First-principles data

Calculations on a free-standing (101) film of 8 cation layers cut from polar orthorhombic (Pca21) Hf0.5Zr0.5O2 (polar axis c, Hf and Zr in alternate planes, with 1 × (Cl⁻ added on the positive face and H⁺ added on the negative face) per 37 Å² cell) with r²SCAN+rVV10 (remark: not checked against measurements) yield a surface formation energy (mean of both faces, relative to the crystal and free HCl at 0 K) of 1.4 J m-2, an energy measured from the monoclinic (P21/c) bulk and a reservoir of free HCl at 0 K of 432.1 meV per cation, a parent-crystal ΔE vs. bulk monoclinic (P21/c) of 38.7 meV per cation and a HCl uptake energy of the bare film, normalised to the number of charge pairs placed on its faces (negative if favourable) of -3.844 eV.
With r²SCAN on r²SCAN+rVV10 geometries, we obtain for a Pca2_1 HfO<sub>2</sub> (011) slab in vacuum (6 cation layers) (polar axis c, with 1 × (F⁻ added on the positive face and O replaced by F on the negative face) per 37 Å² cell) (remark: not checked against measurements) a surface formation energy (mean of both faces, relative to the crystal and free HF and H2O at 0 K) of 1.0 J m-2, an excess energy over the bulk monoclinic (P21/c) polymorph and free HF and H<sub>2</sub>O molecules at 0 K of 456.3 meV per cation, a parent-crystal ΔE vs. bulk monoclinic (P21/c) of 61.7 meV per cation, a reaction energy ΔE<sub>r</sub> of the bare film with HF, releasing H<sub>2</sub>O, per pair of charges placed on the faces (negative if exothermic) of -4.359 eV and a vacuum level difference between the polar faces (positive minus negative) of 1.97 eV.
Calculations on an M-phase (P21/c) ZrO<sub>2</sub> (-111) film with 2 layers of metal ions and vacuum on both sides (in-plane lattice relaxed, with areas as cut, bare) with HSE06 on r²SCAN+rVV10 geometries (remark: not checked against measurements) yield a surface formation energy (mean of both faces) of 0.9 J m-2, a ΔE<sub>tot</sub> w.r.t. the bulk P21/c phase of 647.2 meV per cation and an absolute vacuum-level difference between the two surfaces of 0.00 eV.
Calculations on the 6-cation-layer brookite TiO<sub>2</sub>(001) slab in vacuum (indexed on a 9.2 × 5.4 × 5.1 Å cell, with 7 H2O taken up on each face per 50 Å² cell) with one-shot HSE06 on r²SCAN+rVV10 orbitals and geometries (remark: the same calculation in r2SCAN+rVV10 missed its lab check) yield a surface formation energy (mean of both faces, relative to the crystal and free H2O at 0 K) of -0.6 J m-2 and an average adsorption energy E<sub>ads</sub> per H<sub>2</sub>O molecule, referenced to the clean slab (negative if favourable) of -0.703 eV.
Calculations on a free-standing α-PbO<sub>2</sub>-type (Pbcn) GeO<sub>2</sub>(001) slab with 6 cation layers (indexed on a 4.3 × 5.3 × 4.8 Å cell, bare) with LDA on r²SCAN+rVV10 geometries (remark: not checked against measurements) yield a surface formation energy (mean of both faces) of 1.8 J m-2, a ΔE vs. bulk rutile (P42/mnm) of 511.2 meV per cation, an E<sub>bulk</sub>(parent crystal) − E<sub>bulk</sub>(rutile, P42/mnm) of 91.3 meV per cation and an absolute vacuum-level difference between the two surfaces of 0.00 eV.
Calculations on the (101) surface of Ni2Si [Pnma] (outer planes as cut: Ni/Ni/Si/Ni at depths of 0.0/0.1/0.3/0.6 Å, axes: 5.0 × 3.7 × 7.0 Å) with optB88-vdW//rev-vdW-DF2 (remark: not checked against measurements) yield a surface formation energy (at mid-range chemical potentials) of 2.5 J m-2.